We ran r2SCAN meta-GGA on scheelite-type lithium scandium tetrafluoride and found that its magnetization M is 0.00 μB/atom.